Calculated properties

crystal; symmetry; case; functional; remark; result
monoclinic BaHfSb2O8; C2/m; +1.5% biaxial strain in the (001) plane, other dimensions held; HSE06 hybrid DFT; -; "average nearest-neighbour interatomic distance 1.956 Å; minimum distance from Hf to its nearest neighbors 2.019 Å; d_max from Hf to its first coordination shell 2.097 Å"
trigonal ordered In0.5Al0.5P0.5As0.5; P3m1; +3% uniaxial strain along [1-100]; HSE06 hybrid DFT; -; cell volume per atom 24.5 Å^3/atom
Lu2Ir5B4; Fmmm; -; DFT (PBEsol); without LO-TO splitting; highest-frequency Γ mode without LO–TO splitting 843 cm^-1
orthorhombic SrAu2SiS4; I222; -; r2SCAN meta-GGA; -; enthalpy of formation -0.95 eV/atom